DFT results

compound; space group; case; method; DD-RSH-CAM formation energy of H_i⁺ at the VBM referenced to H2 gas [eV]
Na2 O7 Sn3; P-1, triclinic; hydrogen at an interstitial site (H_i); the study of a defect in DD-RSH-CAM (with r²SCAN+rVV10's lattice and size correction); -4.23
Hf1 O4 Ti1; P-1, triclinic; hydrogen at an interstitial site (H_i); the study of a defect in DD-RSH-CAM (in r²SCAN's lattice); -3.11
CaSnO3; Pnma; interstitial H; the study of a defect in DD-RSH-CAM (with r²SCAN+rVV10's lattice and size correction); -3.10
As2 O5; P21/c, monoclinic; hydrogen at an interstitial site (H_i); the study of a defect in DD-RSH-CAM (with r²SCAN's lattice and size correction); -4.14